baddeleyite (ZrO₂), magnesium substituting for zirconium complexed with carbon substituting for oxygen, charge 0, spin 1, on the O site with 3 Zr at a mean 2.09 Å, about C1 symmetry
functional: HSE
total carbon spin population: 1.20 electrons
total magnesium spin population: 0.02 electrons
total oxygen spin population: 0.51 electrons
total zirconium spin population: 0.27 electrons

4H-SiC (P63mc), interstitial C next to interstitial N, in its lowest form at each charge
functional: HSE
remark: not checked against measurements
lowest principal value of the elastic dipole tensor for q = -1, EF = E_VBM (positive = expansive): 12.2 eV
intermediate principal double-force moment of the defect (elastic dipole, positive = expansive), charge -1, Fermi level at the top of the valence band: 19.2 eV
largest principal value of the elastic dipole tensor in charge state -1 with the Fermi level at the VBM (positive for lattice expansion): 53.1 eV